Crystal	Space group	Theory	Result
LiTeF5	I4	r²SCAN	total magnetic moment per atom 0.00 Bohr magnetons per atom
KNaSiF6	F-43m	HSE	theoretical minimum direct energy gap 9.84 eV